Computed values

Rb$_{5}$Tl$_{2}$In$_{2}$I$_{9}$ (space group No. 164) by r²SCAN => mean atomic volume 47.4 A^3/atom
AgBiSeBr$_{2}$ (space group No. 63) by HSE06+D3 => mean atomic volume 26.2 A^3/atom
Se$_{6}$Br$_{3}$Cl (space group No. 1) by HSE06 => calculated E$_{g}$ (direct) 2.29 eV
MgO (space group Fm-3m) by r2SCAN+U => calculated bandgap 5.68 eV; vs measured: band gap = 7.7 eV (rock salt)